First-principles data

Crystal & Theory & Remark & Result \\
\hline
ruthenium aluminide deposited on gallium phosphide (001) & r²SCAN & - & interfacial energy 0.94 J/m2 \\
ZrPtGe(001)/molybdenum diselenide (0001) interface & r2SCAN+rVV10 with HSE06 band edges & this method failed a lab check: a barrier's change between two metals on one substrate & barrier height Φ$_{Bn}$ 0.43 eV; barrier height Φ$_{Bp}$ 0.97 eV \\